First-principles data

| compound | case | method | remark | result |
|---|---|---|---|---|
| elementary step HCOOH(ad) → CHOH(ad) + O(ad) on acac-modified Ir(111) (ligand density 3.1 nm⁻²) | 1.61 nm² cell, acac: acetylacetonate | RPBE//rev-vdW-DF2 | not checked against measurements; the layer rearranges into a lower form than its reference; the layer has a lower arrangement that the search missed; the search may have missed a lower arrangement of the layer | reaction energy with each species adsorbed separately 2.29 eV |
| the reaction CH3OH* + Br* → CH3O* + HBr* on W(110) | - | r²SCAN+rVV10//rev-vdW-DF2 | not checked against measurements | reaction energy with each species adsorbed separately 1.12 eV |
| amorphous GeO2 | reaction Ge-O + CH3OH → Ge-OCH3 + H-O of one molecule with one Ge-O bond, at one 1.74 Å bond picked as typical, with the attacked Ge bonded to 4 O, and the leaving O to 2 Ge at an angle of 126° to the bond | r²SCAN on r²SCAN+rVV10 geometries | the same calculation in r2SCAN+rVV10 missed its lab check on reaction energies; a learned potential made the glass | overall reaction energy from the free gas molecule and guest-free glass to the product (negative if downhill) 0.73 eV |
| Ge(100)-2×1 with the dangling bond of every dimer atom saturated by one H | etch step (*Ge)2(*GeH)Ge• + FNO(g) → (*Ge)2(*GeH)GeF + NO(g) (the dangling bond taking F from FNO), simulation cell of 1.28 nm² | r²SCAN+rVV10 | not checked against measurements | reaction energy from separated reactants to separated products -1.92 eV; final-state energy relative to the separated reactants (products still adsorbed) -2.17 eV; E_des of the gaseous product 0.25 eV |
| the reaction Mo((CH3)3CN)2* → Mo(CH3C(CH2)(CH3)N)((CH3)3CN)* + H* on Mo/Si-terminated tetragonal MoSi2(110) | - | r²SCAN+rVV10//rev-vdW-DF2 | this method puts whole depositions too far uphill | reaction energy with each species adsorbed separately 0.41 eV |
| reaction Sc(cyclo[CCHCHCHCH])* → Sc* + cyclo[CCHCHCHCH]* on Sc/Si-terminated ScSi(010) (axes c < a < b) | - | optB88-vdW//rev-vdW-DF2 | this method puts whole depositions too far uphill | reaction energy with each species adsorbed separately 1.35 eV |
| decomposition of adsorbed Pt(CH3)(CO)2 to adsorbed Pt(CO)2 and adsorbed CH3 on the Pt(111) surface | - | rev-vdW-DF2 | this method puts whole depositions too far uphill; a ligand is bound by another atom than usual | reaction energy with each species adsorbed separately -0.15 eV |
| reaction Mo(N(CH3)2)3(NH2)* + H* → Mo(N(CH3)2)2(NH2)* + HN(CH3)2* on Mo/N-terminated β-Mo2N(001) | - | r²SCAN+rVV10//rev-vdW-DF2 | this method puts whole depositions too far uphill | reaction energy with each species adsorbed separately -0.04 eV |
| elementary step CH2NH* → CH2N* + H* at the Al/Ru-terminated (110) surface of RuAl | - | rev-vdW-DF2 | not checked against measurements | reaction energy with each species adsorbed separately -0.58 eV |
| reaction MoHCp2Cl* + H* → MoCp2Cl* + H2* on Mo(110) | - | RPBE//rev-vdW-DF2 | this method puts whole depositions too far uphill; an adsorbate's ring lies on the surface, and has nearly left its metal | reaction energy with each species adsorbed separately 0.90 eV |
| reaction Ni(CH3CH(CH2)NC(CH3)NCH(CH3)CH3)* → Ni* + CH3CH(CH2)NC(CH3)NCH(CH3)CH3* on Ni/Si-terminated NiSi(010) (axes b < a < c) | - | r²SCAN+rVV10//rev-vdW-DF2 | this method puts whole depositions too far uphill | reaction energy with each species adsorbed separately 0.02 eV |
| Al(CH3CH(CH2)CH3)2Cl(a) → Al(CH3CH(CH2)CH3)2(a) + Cl(a) on Al/Cu-terminated η2-CuAl(001) in the b < c < a setting | - | optB88-vdW//rev-vdW-DF2 | this method puts whole depositions too far uphill | reaction energy with each species adsorbed separately 0.25 eV |
| SiHCl3* → SiHCl2* + Cl* on F-precovered, Si-terminated NbSi2(10-12) (16.3 F/nm²) | in-plane cell area 1.53 nm² | RPBE//rev-vdW-DF2 | not checked against measurements; the surface itself rearranges; the layer rearranges into a higher form than its reference, and a lower one may exist; an adsorbed state may be short-lived; the layer has a lower arrangement that the search missed; may include a further rebuilding of the surface | reaction energy with each species adsorbed separately 2.40 eV |
| the reaction HCOOH* → HCO* + OH* on Ru(0001) precovered with 5.9 CH3 per nm² | 1.02 nm² cell | rev-vdW-DF2 | not checked against measurements; an adsorbed state may be short-lived | reaction energy with each species adsorbed separately -0.40 eV |
| CH* dissociation to C* and H* on the Si/Ti termination of Ti5Si3(0001) | - | r²SCAN+rVV10//rev-vdW-DF2 | not checked against measurements; run without spin, with rev-vdW-DF2's change with spin added; the program warned about an electronic state; an adsorbed atom has sunk below the surface | reaction energy with each species adsorbed separately -3.15 eV |
| the reaction WO2Cl* → WO2* + Cl* on Si-terminated tetragonal WSi2(112) precovered with 12.9 O per nm² | 1.24 nm² cell | optB88-vdW//rev-vdW-DF2 | this method puts whole depositions too far uphill; the surface itself rearranges; the layer rearranges into a higher form than its reference, and a lower one may exist; may include a further rebuilding of the surface | reaction energy with each species adsorbed separately 0.26 eV |
| splitting of surface-bound SiH4 into surface-bound SiH3 and one hydrogen adatom on the silicon/titanium-terminated (131) face of C54 TiSi2 (a-axis shortest, c-axis longest) | - | RPBE//rev-vdW-DF2 | not checked against measurements | reaction energy with each species adsorbed separately -0.57 eV |
| elementary step H2O2* → OOH* + H* on Cl-covered Rh(111) with 6.0 preadsorbed Cl atoms per nm² | in-plane cell area 1.01 nm² | optB88-vdW//rev-vdW-DF2 | not checked against measurements; an adsorbed state may be short-lived | reaction energy with each species adsorbed separately 0.39 eV |
| otherwise unpassivated AlN(10-10) surface | reaction H* + H* → H2(g) (recombinative desorption) at two top atoms that face each other across a trough (Al-H and N-H), A = 1.23 nm² per surface cell | r²SCAN+rVV10 | not checked against measurements | overall reaction energy, products separated 1.38 eV; energy change of reaction up to the adsorbed products 1.10 eV; desorption energy of the volatile product 0.28 eV |
| splitting of SiF2CH3* into CH3* and SiF2* on the silicon-terminated (021) face of ZrSi2 (c the shortest axis, b the longest) | - | r²SCAN+rVV10//rev-vdW-DF2 | not checked against measurements | reaction energy with each species adsorbed separately -0.26 eV |
| non-crystalline Si3N4 with areal densities of 4.3 fluorine atoms/nm² and 4.3 NH groups/nm² | etch step (*N)2SiF2 + H(g) → (*N)SiF2• + *NH (H• breaking the Si-N back bond, from the N side; once the site has reacted with 1 HF), Si–F = 1.58/1.58 Å and Si–N = 1.72/1.74 Å for one Si of the site before scission of its 1.74 Å bond, 1.16 nm² supercell | RPBE//r²SCAN+rVV10 | not checked against measurements; its edge-sharing tetrahedra may be unusually reactive; one patch of a glass that a learned potential made; one site of one small amorphous model; the surface is metastable, as it has a lower form | product energy minus the sum of the isolated reactant energies -0.55 eV |
| reaction Hf(CH3)2Cp2* → Hf(CH2)(CH3)Cp2* + H* on Hf/N-terminated HfN(100) | - | rev-vdW-DF2 | this method puts whole depositions too far uphill; an adsorbed state has a lower form, perhaps behind a barrier | reaction energy with each species adsorbed separately -0.39 eV |
| Si42C10O64 model of amorphous silicon oxycarbide containing 9 at.% carbon and no hydrogen | reaction Si-C + CH3OH → Si-OCH3 + H-C of one molecule with one Si-C bond, one 1.97-Å bond, selected as giving a low product energy, whose attacked Si carries 3 O and 1 C and whose leaving C carries 4 Si, set at 100°, 110° and 111° to the bond | rev-vdW-DF2 on r²SCAN+rVV10 geometries | the same calculation in r2SCAN+rVV10 missed its lab check on reaction energies; the glass is a bond-switching model | overall reaction energy from the free gas molecule and guest-free glass to the product (negative if downhill) -2.51 eV |
| adsorbed CHCN → adsorbed CHC + adsorbed N on θ-CuAl2(101) with Al/Cu termination | - | optB88-vdW//rev-vdW-DF2 | not checked against measurements; the surface itself rearranges | reaction energy with each species adsorbed separately -0.16 eV |
| reaction Si3H8* → SiH3SiH2* + SiH3* on Ru/Si-terminated CsCl-type RuSi(110) precovered with 7.2 Cl per nm² | in-plane cell area 0.97 nm² | r²SCAN+rVV10//rev-vdW-DF2 | not checked against measurements; the surface itself rearranges; the layer rearranges into a higher form than its reference, and a lower one may exist; it may split as it lands; an adsorbate has partly split | reaction energy with each species adsorbed separately -0.06 eV |
| Si(100)-2×1 with the dangling bond of every dimer atom saturated by one H | etch step (*Si)2(*SiH)SiH + F2(g) → (*Si)2SiHF + *SiHF (F2 breaking the Si-Si dimer bond; biaxially strained by -2%), simulation cell of 1.14 nm² | RPBE//r²SCAN+rVV10 | not checked against measurements; the molecule's second half may instead land elsewhere or escape | product energy minus the sum of the isolated reactant energies -6.87 eV |
| decomposition of Al(Me-amd)(C2H5)* to Al(C2H5)* + Me-amd* on the Al-terminated (10-11) face of Ni2Al3 | Me-amd: N,N'-dimethylacetamidinate | r²SCAN+rVV10//rev-vdW-DF2 | this method puts whole depositions too far uphill | reaction energy with each species adsorbed separately -0.07 eV |
| InGaZnO4 (amorphous) | reaction Zn-O + NH3 → Zn-NH2 + H-O of one molecule with one Zn-O bond, at one 1.95 Å bond picked for a low transition state and for a low product, with the attacked Zn bonded to 4 O, and the leaving O to 2 Zn, 1 Ga and 1 In at angles of 90°, 104° and 157° to the bond | r²SCAN+rVV10 | this method missed its lab check on reaction energies; a learned potential made the glass; other bonds change too; the search is unsure in glasses with a metal; the attacked bond doesn't fully break | overall reaction energy from the free gas molecule and guest-free glass to the product (negative if downhill) -0.43 eV |
| SiCl2I2* dissociation to SiClI2* + Cl* over Si-terminated HfSi(210) (lattice constants b < c < a) | - | RPBE//rev-vdW-DF2 | not checked against measurements; a pose with a barely broken bond is lower | reaction energy with each species adsorbed separately -1.25 eV |
| elementary step SiCl2I2* → SiClI2* + Cl* at the Co/Si-terminated (110) surface of CoSi2 | - | rev-vdW-DF2 | not checked against measurements | reaction energy with each species adsorbed separately -1.14 eV |
| reaction Ta(N(CH3)2)5(NH)* + H* → Ta(N(CH3)2)4(NH)* + HN(CH3)2* on N-terminated ε-TaN(10-11) | - | r²SCAN+rVV10//rev-vdW-DF2 | this method puts whole depositions too far uphill | reaction energy with each species adsorbed separately -1.87 eV |
| the reaction Al(CH3CH(CH2)CH3)2(N(CH3)2)* → Al(CH3CH(CH2)CH3)(N(CH3)2)* + CH3CH(CH2)CH3* on Al-terminated D023-ZrAl3(110) | - | r²SCAN+rVV10//rev-vdW-DF2 | this method puts whole depositions too far uphill | reaction energy with each species adsorbed separately -0.40 eV |